Calculated properties

r2SCAN meta-GGA predicts that a neutral bismuth monovacancy in BiSnIn (space group P3m1) (pure-element reservoirs, 27-atom supercell) has an E_f of -0.49 eV.
r2SCAN meta-GGA gives the (11-20) surface of Co4PdNi (space group P-6m2) (5.1 Å film) (remark: doubtful) a spin polarisation near the Fermi level of -57.79 %.
HSE06 hybrid DFT predicts that a CdAg2GeSe3Te(010) slab (space group Cm) (12.6 Å thick) has a specific surface energy of 0.29 J/m2.
optB88-vdW gives PtIrZr4 (space group P4/mcc) (remark: doubtful: it includes the strain energy of another functional's geometry) a ΔH_f of -0.75 eV atom⁻¹.
r2SCAN meta-GGA predicts that a ZnMgS2(110) slab (space group Pmn21) (10.1 Å thick) has an electron affinity χ of 3.02 eV.
r²SCAN+D3(BJ) gives Ga3Al2N3As2 (space group C2) (remark: doubtful: it includes the strain energy of another functional's geometry) an alloy formation enthalpy from the C2 parent compounds Ga5N3As2 and Al5N3As2 of 18.22 meV per atom.
DFT (PBEsol) predicts that AuIn2Sn2Sb (space group R-3m) has an a of 5.377 Å and a lattice parameter c of 17.96 Å.
r2SCAN meta-GGA predicts that MoWSSe3 (space group Pmc21) (remark: doubtful: it includes the strain energy of another functional's geometry) has a ΔH_f of -0.74 eV atom⁻¹.
optB88-vdW predicts that the (010) surface of Sr2CaIr (space group Pnma) (14.5 Å film) (remark: doubtful: the k-mesh, or the interpolation on it, may be too coarse) has a work function of 2.43 eV.
r2SCAN meta-GGA predicts that the (010) surface of MnCoB2 (space group Pmc21) (11.9 Å film) has a work function of 4.11 eV.
PET-OMat-S (machine-learned potential) predicts that a neutral nickel-on-platinum antisite defect in Ni3Pt2CoFe2 (space group P4mm) (pure-element reservoirs, 32-atom supercell) has an E_f of 0.08 eV.
DFT-LDA predicts that an arsenic-on-nitrogen substitution in ZnCN2 (space group C2) (1 out of 16) (remark: doubtful: it includes the strain energy of another functional's geometry) has a substitution energy E_sub of 3.10 eV.
DFT (PBEsol) predicts that a neutral lanthanum monovacancy (site 1 of 2) in ZrScLa2As4 (space group P2/m) (32-atom simulation cell) has a density of states N(E) averaged over approximately E_F ± 0.4 eV of 0.230 states/eV per atom.
r²SCAN+D3(BJ)-ATM predicts that the (110) surface of KAt (space group Fm-3m) (12.7 Å film) has a calculated band gap of 3.38 eV.
DFT (PBEsol) predicts that a neutral antimony-on-indium antisite defect (site 5 of 6) in GaIn6Sb7 (space group P1) (pure-element reservoirs, 28-atom supercell) (remark: doubtful) has an E_f of 1.29 eV.
DFT (PBEsol) predicts that a neutral cobalt-on-aluminum antisite defect in AlCoTa4 (space group P4/mcc) (pure-element reservoirs, 24-atom supercell) has an E_f of 0.02 eV.